formula  space group  system  theory  remark  result
CoPd3Ni4  I4/mmm  -  SOGGA  -  density of electronic states g(E) within roughly 0.2 eV on either side of the Fermi level 1.434 states/eV per atom; electron spin polarization in an energy window around E$_{F}$ -73.27 %; maximum atom-resolved spin moment 1.956 Bohr magnetons
tungsten vanadium oxide WV$_{2}$O$_{6}$  P4$_{2}$/mnm, tetragonal  (001) slab, 12.9 Å thick film  PBEsol  -  density of electronic states g(E) within roughly 0.2 eV on either side of the Fermi level 0.546 states/eV per atom; electron spin polarization in an energy window around E$_{F}$ 62.37 %; maximum atom-resolved spin moment 1.238 Bohr magnetons
Sr-Rh compound Sr$_{2}$Rh  -  film with its surfaces parallel to the (111) planes, ≈8-Å-thick layer  WC  -  density of electronic states g(E) within roughly 0.2 eV on either side of the Fermi level 1.035 states/eV per atom
titanium ruthenium silicide TiRuSi  Pnma, orthorhombic  (100) slab, 6.0 Å thick film  r2SCAN  -  density of electronic states g(E) within roughly 0.2 eV on either side of the Fermi level 0.762 states/eV per atom
Sc6Zn5Si  Cmmm  (010) surface, 21.0 Å film  PBEsol  -  density of electronic states g(E) within roughly 0.2 eV on either side of the Fermi level 0.900 states/eV per atom
ErAg2In  Fm-3m  (110) surface, 9.7 Å film  r2SCAN  -  density of electronic states g(E) within roughly 0.2 eV on either side of the Fermi level 1.432 states/eV per atom; electron spin polarization in an energy window around E$_{F}$ -65.02 %; maximum atom-resolved spin moment 2.802 Bohr magnetons
yttrium scandium germanide Y$_{2}$ScGe$_{2}$  P4/mbm, tetragonal  (100) slab, 7.3 Å thick film  r2SCAN+SOC  -  density of electronic states g(E) within roughly 0.2 eV on either side of the Fermi level 1.179 states/eV per atom
Sc-Ru-Co compound Sc$_{6}$Ru$_{5}$Co  Immm, orthorhombic  (001) slab, 13.4 Å thick film  vdW-DF-cx  -  density of electronic states g(E) within roughly 0.2 eV on either side of the Fermi level 0.736 states/eV per atom
iron titanium silicide FeTi$_{2}$Si$_{2}$  C2/m, monoclinic  (010) slab, 3.7 Å thick film  r2SCAN  -  density of electronic states g(E) within roughly 0.2 eV on either side of the Fermi level 0.830 states/eV per atom
Nb-V-Mo compound NbV$_{6}$Mo$_{2}$  C2/m, monoclinic  -  LDA  -  density of electronic states g(E) within roughly 0.2 eV on either side of the Fermi level 1.294 states/eV per atom
MgPd6Ag5  Cmmm  (010) surface, 18.0 Å film  PBEsol  -  density of electronic states g(E) within roughly 0.2 eV on either side of the Fermi level 0.502 states/eV per atom
Ti-Ta compound TiTa  Cmmm, orthorhombic  (100) slab, 9.3 Å thick film  r2SCAN  -  density of electronic states g(E) within roughly 0.2 eV on either side of the Fermi level 1.657 states/eV per atom
CaZn2AlSi  -  (100) film, about 12 Å thick ({100} on the underlying tetragonal axes), with Sr for the outermost Ca  PBEsol  -  density of electronic states g(E) within roughly 0.2 eV on either side of the Fermi level 0.359 states/eV per atom
Mn-Ga compound Mn$_{3}$Ga$_{4}$  R-3m, rhombohedral  -  PBEsol  -  density of electronic states g(E) within roughly 0.2 eV on either side of the Fermi level 0.530 states/eV per atom; electron spin polarization in an energy window around E$_{F}$ -45.31 %; maximum atom-resolved spin moment 2.509 Bohr magnetons
Pt8Te  I4/mmm  (001) surface, 4.0 Å film  mBEEF  doubtful  density of electronic states g(E) within roughly 0.2 eV on either side of the Fermi level 1.266 states/eV per atom
calcium copper silicide CaCu$_{2}$Si  P6$_{3}$/mmc, hexagonal  (10-10) slab, 3.5 Å thick film  WC  doubtful  density of electronic states g(E) within roughly 0.2 eV on either side of the Fermi level 0.387 states/eV per atom
zirconium vanadium germanide ZrVGe  I4/mmm, tetragonal  (001) slab, 14.4 Å thick film  vdW-DF-C09  -  density of electronic states g(E) within roughly 0.2 eV on either side of the Fermi level 0.664 states/eV per atom
Ba-Ag compound BaAg  -  film with its surfaces parallel to the (010) planes, ≈10-Å-thick layer  PBEsol  -  density of electronic states g(E) within roughly 0.2 eV on either side of the Fermi level 0.723 states/eV per atom
tin bismuth phosphide Sn$_{4}$Bi$_{2}$P  R-3m, rhombohedral  (10-11) slab, 3.7 Å thick film  vdW-DF-cx  -  density of electronic states g(E) within roughly 0.2 eV on either side of the Fermi level 0.490 states/eV per atom
HfNb2B4  Immm  (010) surface, 8.3 Å film  r2SCAN  -  density of electronic states g(E) within roughly 0.2 eV on either side of the Fermi level 0.522 states/eV per atom
Fe-Pd-Au compound FePd$_{2}$Au  P4/mmm, tetragonal  (110) slab, 5.9 Å thick film  HSE12s  -  density of electronic states g(E) within roughly 0.2 eV on either side of the Fermi level 0.228 states/eV per atom; electron spin polarization in an energy window around E$_{F}$ -3.10 %; maximum atom-resolved spin moment 3.620 Bohr magnetons
Ca5PdAg4  P4/mmm  (110) surface, 7.6 Å film  PBEsol  -  density of electronic states g(E) within roughly 0.2 eV on either side of the Fermi level 0.570 states/eV per atom
Sc-Ti-Ga compound ScTi$_{2}$Ga$_{4}$  I4/mmm, tetragonal  -  r2SCAN+SOC  -  density of electronic states g(E) within roughly 0.2 eV on either side of the Fermi level 0.700 states/eV per atom
Ni7Zn3  C2/m  (110) surface, 10.3 Å film  r2SCAN  -  density of electronic states g(E) within roughly 0.2 eV on either side of the Fermi level 0.692 states/eV per atom; electron spin polarization in an energy window around E$_{F}$ -50.73 %; maximum atom-resolved spin moment 0.816 Bohr magnetons